First-principles data

We ran DFT (r2SCAN) on PdNi3Ti4 in R-3m and found that its volume per atom is 14.0 Å3/atom.

We ran r²SCAN+rVV10 on C13H12HgN8 in P-1 and found that its volume per atom is 10.1 Å3/atom.